r2SCAN meta-GGA predicts that the Ti-Nb-Mo compound TiNb2Mo3 [#65] (-0.75% biaxial strain parallel to (010)) has a density of electronic states g(E) within roughly 0.2 eV on either side of the Fermi level of 1.009 states/eV per atom, an energy difference ΔE with respect to the unstrained lattice of 1.026 meV atom⁻¹ and a mean in-plane stress (negative in compression) of -1.447 GPa.

HSE06 hybrid DFT predicts that V3B2 [P4/mbm] (+1.6% biaxial strain in the (001) plane, other dimensions held) has a density of electronic states g(E) within roughly 0.2 eV on either side of the Fermi level of 0.244 states/eV per atom.

DFT (PBEsol) gives the tungsten molybdenum silicide W2MoSi2 [#127] (remark: doubtful) a density of electronic states g(E) within roughly 0.2 eV on either side of the Fermi level of 0.506 states/eV per atom.

r2SCAN meta-GGA gives the Cu-Co-Sn compound CuCo2Sn2 [#51] ((100) plane strained biaxially by +1.6%, remaining dimensions unchanged) a density of electronic states g(E) within roughly 0.2 eV on either side of the Fermi level of 0.494 states/eV per atom, an electron spin polarization in an energy window around E_F of -16.52 % and a largest single-site spin moment (m_max) of 1.031 μB.

AM05 predicts that the cobalt platinum palladium silicide CoPtPd2Si5 [#156] (ε_[0001] = +1.5%, uniaxial) has a density of electronic states g(E) within roughly 0.2 eV on either side of the Fermi level of 0.369 states/eV per atom.

HSE06 hybrid DFT predicts that the W-Co-Rh compound WCo4Rh4 [#8] (+2% biaxial strain parallel to (100)) (remark: doubtful: the run may have ended in a false, metastable or unconverged electronic or spin state) has a density of electronic states g(E) within roughly 0.2 eV on either side of the Fermi level of 0.462 states/eV per atom, an electron spin polarization in an energy window around E_F of -37.29 % and a largest single-site spin moment (m_max) of 2.252 μB.

HSE06 hybrid DFT predicts that V3NP [#140] (lattice parameters set to Cr3NP values) has a density of electronic states g(E) within roughly 0.2 eV on either side of the Fermi level of 0.519 states/eV per atom.

HSE06 hybrid DFT predicts that TiVSi [P4/nmm] (on the lattice of HfVSi) has a density of electronic states g(E) within roughly 0.2 eV on either side of the Fermi level of 0.409 states/eV per atom.

r2SCAN meta-GGA gives the Ta-Mn-Co compound Ta5Mn4Co [#123] (under 16 GPa pressure) a density of electronic states g(E) within roughly 0.2 eV on either side of the Fermi level of 0.269 states/eV per atom, an electron spin polarization in an energy window around E_F of 28.09 % and a largest single-site spin moment (m_max) of 1.529 μB.

HSE06 hybrid DFT predicts that SnZrS3Te [P3m1] has a density of electronic states g(E) within roughly 0.2 eV on either side of the Fermi level of 0.156 states/eV per atom.

r2SCAN+SOC gives the Sr-Mg-Ag-In compound SrMgAg2In2 [#164] (+0.5% biaxial strain parallel to (0001)) a density of electronic states g(E) within roughly 0.2 eV on either side of the Fermi level of 0.396 states/eV per atom, an energy difference ΔE with respect to the unstrained lattice of 0.499 meV atom⁻¹ and a mean in-plane stress (negative in compression) of 0.716 GPa.

HSE06 hybrid DFT gives the Hf-Hg-Ga compound HfHgGa2 [#123] a density of electronic states g(E) within roughly 0.2 eV on either side of the Fermi level of 0.279 states/eV per atom and a mean carrier speed at the Fermi energy of 8.613 10⁵ m/s.

DFT-LDA gives the Cu-In-Bi compound Cu2InBi [#99] (lattice parameters set to Ni2InBi values) a density of electronic states g(E) within roughly 0.2 eV on either side of the Fermi level of 0.312 states/eV per atom and a mean carrier speed at the Fermi energy of 10.18 10⁵ m/s.

DFT (PBEsol) predicts that the niobium arsenide Nb5As [#65] has a density of electronic states g(E) within roughly 0.2 eV on either side of the Fermi level of 0.810 states/eV per atom.

HSEsol gives infinite-layer NiLaO2 (under 5 GPa pressure) a density of electronic states g(E) within roughly 0.2 eV on either side of the Fermi level of 0.076 states/eV per atom, an electron spin polarization in an energy window around E_F of 74.88 % and a largest single-site spin moment (m_max) of 0.973 μB.

OFR2 predicts that the titanium vanadium nitride TiV2N [#129] (lattice parameters set to ZrV2N values) has a density of electronic states g(E) within roughly 0.2 eV on either side of the Fermi level of 0.850 states/eV per atom.

HISS+SOC gives the Sc-Pt-Pd-Zn compound Sc4PtPd2Zn [#166] a density of electronic states g(E) within roughly 0.2 eV on either side of the Fermi level of 0.442 states/eV per atom.

MS-PBEl gives Ni2AuSn4 [R-3m] (at 2.5 GPa) a density of electronic states g(E) within roughly 0.2 eV on either side of the Fermi level of 0.341 states/eV per atom.

WC predicts that Ca2IrInO6 [C2/m] has a density of electronic states g(E) within roughly 0.2 eV on either side of the Fermi level of 0.489 states/eV per atom, an electron spin polarization in an energy window around E_F of -72.24 % and a largest single-site spin moment (m_max) of 1.070 μB.

DFT (PBEsol) predicts that ScAgNiGa [P-6m2] has a density of electronic states g(E) within roughly 0.2 eV on either side of the Fermi level of 0.535 states/eV per atom and a structural energy difference relative to the P63mc form of 5.86 meV atom⁻¹.

r2SCAN meta-GGA gives the Fe-Co-Ga compound FeCo2Ga3 [#123] (remark: doubtful: it relaxed to a cell whose proportions differ from the given one's by over 8%) a density of electronic states g(E) within roughly 0.2 eV on either side of the Fermi level of 0.456 states/eV per atom, an electron spin polarization in an energy window around E_F of -46.98 %, a modulus of rigidity (Hill average) of 65.73 GPa, an E_VRH of 168.1 GPa, an elastic stiffness constant C11 of 173.1 GPa and an elastic stiffness constant C12 of 97.35 GPa.

HSE06 hybrid DFT predicts that Ni2PtAl3 [P3m1] (-1% biaxial strain in the (10-10) plane) has a density of electronic states g(E) within roughly 0.2 eV on either side of the Fermi level of 0.333 states/eV per atom, an energy difference ΔE with respect to the unstrained lattice of 1.393 meV atom⁻¹ and a mean in-plane stress (negative in compression) of -2.196 GPa.

DFT-LDA predicts that the gold silver antimonide Au2AgSb [#123] (lattice parameters set to Pd2AgSb values) has a density of electronic states g(E) within roughly 0.2 eV on either side of the Fermi level of 0.302 states/eV per atom and a mean carrier speed at the Fermi energy of 9.393 10⁵ m/s.

DFT (PBEsol) gives the Mo-V compound Mo5V3 [#65] (lattice parameters set to Mo5Cr3 values) a density of electronic states g(E) within roughly 0.2 eV on either side of the Fermi level of 0.496 states/eV per atom.